DFT results

Sm2CoHfO6 (P21/c) | r2SCAN+U+rVV10 (remark: 4f moments left out) | net magnetic moment μ 0.00 μ_B/atom